Compound & Symmetry & System & Theory & Remark & Result \\
\hline
ZrTi$_{2}$N$_{3}$ & P$\bar{3}$m1, No. 164 & niobium incorporated on the zirconium sublattice, 25% Nb & r2SCAN+rVV10 & - & density of states within about 0.4 eV of the Fermi level 0.401 states/eV per atom \\
InAs & R-3m & under +0.8% of biaxial strain in the (111) plane & WC & - & density of states within about 0.4 eV of the Fermi level 0.523 states/eV per atom \\
TiNbNi2Al4 & Pmm2 & - & r²SCAN & - & density of states within about 0.4 eV of the Fermi level 0.684 states/eV per atom \\
TaWSSe3 & P3m1 & - & GGA-PBE & doubtful & density of states within about 0.4 eV of the Fermi level 0.376 states/eV per atom \\
ordered Sn$_{0.5}$Ge$_{0.3}$Si$_{0.2}$ & R3m, No. 160 & aluminum incorporated on the tin sublattice (next to 3 Ge and 1 Sn), 20% Al & GGA-PBE & doubtful & density of states within about 0.4 eV of the Fermi level 0.225 states/eV per atom \\
Hf2Zr3MoN6 & Pm & neutral Zr-on-Hf antisite (site 2 of 2), 24-atom cell & GGA-PBE & - & density of states within about 0.4 eV of the Fermi level 0.376 states/eV per atom \\
PdAuAg$_{6}$ & P4/mmm, No. 123 & neutral palladium antisite on the gold site, 32-atom cell & GGA-PBEsol & - & density of states within about 0.4 eV of the Fermi level 0.259 states/eV per atom \\
MgLa$_{2}$Ni$_{2}$ & P4/mbm, No. 127 & - & r2SCAN+rVV10 & - & density of states within about 0.4 eV of the Fermi level 0.691 states/eV per atom \\
WAu & Pm-3m & - & GGA-PBE & - & density of states within about 0.4 eV of the Fermi level 1.200 states/eV per atom \\
NbMoS4 & Pmma & - & LDA & doubtful & density of states within about 0.4 eV of the Fermi level 0.452 states/eV per atom \\
CoGa$_{3}$ & P4$_{2}$/mnm, No. 136 & - & LDA & - & density of states within about 0.4 eV of the Fermi level 0.364 states/eV per atom \\
RbCu4S3 & P4/mmm & Te substituting for S (8-fold site), 1 in 12 & GGA-PBEsol & doubtful & density of states within about 0.4 eV of the Fermi level 0.391 states/eV per atom \\
Zr$_{4}$CdSnC$_{2}$ & P$\bar{6}$m2, No. 187 & - & LDA & - & density of states within about 0.4 eV of the Fermi level 0.486 states/eV per atom \\
AlCu & R$\bar{3}$m, No. 166 & zinc incorporated on the aluminum sublattice, 1 in 16 & PBE+D3 & - & density of states within about 0.4 eV of the Fermi level 0.310 states/eV per atom \\
Ag$_{3}$Cu$_{3}$Sn$_{2}$ & Pmm2, No. 25 & neutral vacancy on the tin sublattice (site 1 of 2), under -0.75% of biaxial strain in the (100) plane (on the ordered crystal's own axes), 32-atom cell & r²SCAN & - & density of states within about 0.4 eV of the Fermi level 0.268 states/eV per atom \\
Fe$_{2}$Co$_{2}$PdPtNi$_{2}$ & R3m, No. 160 & - & GGA-PBE & - & density of states within about 0.4 eV of the Fermi level 1.241 states/eV per atom; spin polarisation near the Fermi level -66.00 %; largest spin moment on one atom 2.811 μB \\